1. amorphous In-Ga-Zn-O (In:Ga:Zn = 1:1:2), Zn atom (neighbours O at 1.92, 1.99, 2.06 and 2.11 Å; H at 1.67 Å; nearest metal Zn at 2.82 Å; 1.67 Å from the defect) at interstitial H (charge 0; as H on metal; nearest metals Zn at 1.7 Å, Zn at 1.7 Å, Ga at 2.7 Å, Zn at 3.1 Å and In at 3.2 Å): LAK on r2SCAN geometries (remark: a learned potential made the glass; the structure isn't a minimum in HSE06; the isotropic part lacks core polarization; this form is never the stable one in HSE06) isotropic HFCC of ⁶⁷Zn -50.5 MHz, principal ⁶⁷Zn HFCC (smallest in magnitude) -38.9 MHz, ⁶⁷Zn HFC tensor principal value of intermediate magnitude -41.3 MHz, largest-magnitude principal component of the zinc-67 hyperfine interaction -71.4 MHz
2. gas-phase dissociative electron attachment e⁻ + ZrCl3(OMe) → ZrCl2(OMe) + Cl⁻: r2SCAN-D4//ωB97X-D3(BJ) (remark: not checked against measurements) thermodynamic threshold energy at 0 K 1.45 eV
3. SiI₃* dissociation to SiI₂* + I* at the (321) surface of molybdenum: rev-vdW-DF2 (remark: this method missed its lab check; a reactant or product has no intact minimum; further bonds break past the saddle) barrier height from the adsorbed reactant to the transition state 0.02 eV
4. oxygen interstitial (O_i) in a-InGaZnO₄ quenched at a rate of 3 K/ps, at a site where it rests at charge 0 as a peroxide ion, with O bonded to Ga at 2.04 Å, Zn at 2.13 Å, In at 2.27 Å, and O bonded to In at 2.16 Å, In at 2.20 Å: HISS (remark: a learned potential made the glass; not checked against measurements, and a related check on crystals missed; a single hole may be bound too weakly; one site in one model; includes a lasting rearrangement of the glass) effective correlation energy U -1.68 eV
5. gas-phase reaction Hf(CH3)2Cp2 + B(OH)(OSiH3)2 → Hf(OB(OSiH3)2)(CH3)2Cp + CpH, second reactant: a molecular model of boron's hydroxyl; surface modeled: silica: r2SCAN-D4//ωB97X-D3(BJ) (remark: not checked against measurements; part of the path wasn't followed, so the barrier may be higher) 298 K activation enthalpy for the singlet channel measured from the separated-reactant asymptote 63.5 kJ mol⁻¹
6. amorphous In-Ga-Zn-O (In:Ga:Zn = 1:2:1), O atom (bonded to 1 In and 2 Ga; to 2 In and 2 Ga without the defect; 2.34 Å from the defect) at interstitial H (charge -1; as a hydroxyl; nearest metals Ga at 2.3 Å, Zn at 2.3 Å, In at 2.6 Å, Ga at 2.8 Å and Ga at 3.0 Å): r2SCAN meta-GGA (remark: such values missed their lab check; a learned potential made the glass; it may ionize in a larger cell; metals trap two of the electrons, and in HSE06 such forms are almost never as stable as charge +1) ¹⁷O C_Q 4.93 MHz, quadrupolar asymmetry parameter ηQ 0.18
7. gas-phase dissociation FeCp(NH2)⁻ → FeCp + NH2⁻: ωB97M-V//ωB97X-D3(BJ) (remark: not checked against measurements; a ground state's spin is unsure) energy change on dissociation at 0 K 3.67 eV
8. SiClF(a) → SiCl(a) + F(a) on the Si-terminated (111) face of TiSi₂, Strukturbericht C54: RPBE//rev-vdW-DF2 (remark: not checked against measurements) reaction energy at infinite separation of the adsorbed species 0.26 eV
9. Ru(0001)-adsorbed SiH₂N(C(CH₃)(NCH₃))(CH₃): optB88-vdW//rev-vdW-DF2 (remark: the same calculation in rev-vdW-DF2 missed its lab check; some starts fell apart, so it may be short-lived) energy of formation from CH₄(g), NH₃(g), SiH₄(g) and H₂(g) 0.68 eV
10. AlN in P6₃mc, wurtzite-type, sheared along [1̄1̄23] on (112̄2) with the remaining stresses relaxed to zero: DFT (PBEsol) true stress in shear at 21% strain 18.9 GPa, true stress in shear at 22.9% strain 19.0 GPa, true stress in shear at 24.5% strain 18.9 GPa, true stress in shear at 26.2% strain 18.4 GPa, true stress in shear at 28% strain 17.5 GPa
11. amorphous In-Zn oxide (In:Zn = 1:2), Zn atom (neighbours O at 1.91, 1.92 and 1.96 Å; H at 1.78 Å; nearest metal In at 2.97 Å; 1.78 Å from the defect) at an O vacancy holding two H (charge 0; as two H on metals; the missing O was bonded to 2 In and 2 Zn; nearest metals Zn at 1.9 Å, In at 2.1 Å, In at 2.2 Å, Zn at 3.0 Å and Zn at 3.3 Å): r2SCAN meta-GGA (remark: not checked against measurements; a learned potential made the glass; with the core hole its sign may differ) initial-state Zn 1s core-level shift (CLS) from the mean Zn binding energy in the defect-free film 0.55 eV, initial-state Zn 1s core-level binding energy shift relative to the same atom in the defect-free structure 0.59 eV
12. the (22-43) twin boundary in WC-type WC: r2SCAN meta-GGA (remark: not checked against measurements) grain-boundary energy γGB 4.278 J m⁻², excess volume divided by interface area, δV 0.37 angstrom